First-principles data

According to r2SCAN+rVV10, CsS₂₂Sc₂₀ (Pmm2, no. 25) has an atomic volume of 19.4 Å³/atom.
According to r2SCAN, AuNb₂O₁₀RbTi₂(0 1 1) surface (P2₁/m, no. 11) (on: cation) has an E_ads(H₂O) on a metal or metalloid ion of -0.81 eV, an E_ads(NH₃) on a metal or metalloid ion of -1.02 eV and a relative energy of adsorption ΔE_ad(H₂O) − ΔE_ad(NH₃) at a surface metal or metalloid ion of 0.21 eV.
According to r2SCAN, the point defect Heᵢ in C₂Sc₂W (C2/c, no. 15) (remark: in a cell of 20 atoms) has an E_b of one added He atom of -2.00 eV and a V(host + one He atom) − V(host) of 5.5 Å³.
At the r2SCAN level, Sc3SiB5 (Imma) shows a total magnetic moment per atom of 0.00 μ_B/atom.
According to r2SCAN, Be₂CaP₂ (P3̄m1, no. 164) has a density of 2.49 g/cc and a cohesive energy (E_coh) of 4.15 eV atom⁻¹.
At the PBEsol level, Ba₅Ge₃(0 0 1) surface (P4/ncc, no. 130) shows a surface formation energy of 0.53 J/m2.
According to HSE06+D3, In4AsP3 (P-43m) has a formation energy of -0.29 eV atom⁻¹.
At the r2SCAN level, B₂O₆SrZr(0001) surface (R3̄, no. 148) shows a surface formation energy of 0.87 J/m2.
At the r2SCAN level, Ni8Ir (I4/mmm) shows a total magnetic moment per atom of 0.80 μ_B/atom.
At the r2SCAN level, BiLaO₄ (C2/c, no. 15) shows a shear modulus G of 60 GPa and an E of 155 GPa.
At the r2SCAN+rVV10 level, Ga₃KLiPt₃Zn₂ (P4/nmm, no. 129) shows an atomic volume of 17.7 Å³/atom.
At the r2SCAN+U level, Ba₂Fe₂GeO₇ (P2₁2₁2₁, no. 19) shows a formation energy of -2.35 eV atom⁻¹.
At the r2SCAN level, Ca₂N₂Zn(0 0 1) surface (I4/mmm, no. 139) (remark: on (001), with the saddle 0.40 eV below the gas) shows a dissociative adsorption barrier of gas-phase NH₃ (r2SCAN) of 0.00 eV.
At the r2SCAN level, N₄ScTi₃ (Cmmm, no. 65) shows a total magnetic moment per atom of 0.00 μ_B/atom.
According to r2SCAN+rVV10, BrIn (Cmcm, no. 63) has a shear modulus G of 10 GPa and an E of 25 GPa.
At the r2SCAN level, TiNi4Al3 (R-3m) shows a formation energy of -0.64 eV atom⁻¹.
According to r2SCAN, Br₁₈Cs₆InPb₅ (P1̄, no. 2) has a r2SCAN electronic dielectric constant of 4.14.
According to r2SCAN, Cu₃HfO₁₂Ta₃ (P2/c, no. 13) (remark: the magnetic order is undecided) has a total magnetic moment per atom of 0.11 μ_B/atom.
At the r2SCAN+rVV10 level, In₂IrO₆ (P4₂/mnm, no. 136) shows a site magnetic moment (max.) of 0.37 μB, a magnetisation μ_0M of 0.00 T and a FM stabilisation energy against the most favourable competing order of -17 meV per magnetic atom.
According to r2SCAN, La3Ni6Zn5 (Immm) has a formation energy of -0.34 eV atom⁻¹.
At the r2SCAN level, F₃Li₂O₃Tc (P31m, no. 157) shows a formation energy of -2.30 eV atom⁻¹.
According to HSE06+D3, CuN₂P (I4̄2d, no. 122) has a calculated direct gap E_g^dir of 3.69 eV, a density of 5.45 g/cc and an energy above the convex hull of competing phases of -45 meV per atom.
According to HSE06, Ge₁₅O₄₈Ti₈W (P1, no. 1) has a site magnetic moment (max.) of 0.65 μB and a magnetisation μ_0M of 0.02 T.
At the PBEsol level, Ba₄Ge₃O₁₀ (C2/c, no. 15) shows an atomic volume of 16.6 Å³/atom.
According to r2SCAN, HfZrCuZn2Al (Cm) has a K_0 of 124 GPa.
At the G0W0 from r2SCAN level, BaSi(BO3)2 (R-3) shows a calculated E_g (G0W0) of 8.08 eV.
At the r2SCAN level, GeSi7C8 (P3m1) shows a total magnetic moment per atom of 0.00 μ_B/atom.
According to r2SCAN, FeTcTi₂(1 1 1) surface (P4/mmm, no. 123) has a surface formation energy of 2.49 J/m2.
At the r2SCAN level, Co₂La₄LiNaO₁₂ (P1̄, no. 2) shows a site magnetic moment (max.) of 1.42 μB, a magnetisation μ_0M of 0.20 T and a FM stabilisation energy against the most favourable competing order of 2 meV per magnetic atom.
According to HSE06, Na2Sr2(O2)3 (I213) has a calculated direct gap E_g^dir of 5.20 eV.
At the r2SCAN level, B2 CoTi(1 1 1) surface shows a surface formation energy of 2.71 J/m2.
According to r2SCAN, AgP₂Rb₅ (P6₃/mmc, no. 194) has a density of 3.36 g/cc, an energy above the convex hull of competing phases of -6 meV per atom and a cohesive energy (E_coh) of 2.03 eV atom⁻¹.